Simulation summary

Crystal & Case & Method & Remark & Isotropic ¹¹⁹Sn hyperfine coupling a [MHz] & Axial ¹¹⁹Sn hyperfine coupling b (A∥ = a + 2b) [MHz] \\
\hline
tetragonal rutile O$_{2}$Sn & W substitutional on Sn, charge +1, spin 1/2, about D2h symmetry, nucleus: Sn with 6 O at 2.05 to 2.10 Å, 3.22 Å from the atom with the most spin, mean of 2 alike & PBEsol on HSE06 geometries & sensitive to the k-mesh; the isotropic part lacks core polarization & -2020 & -18.4 \\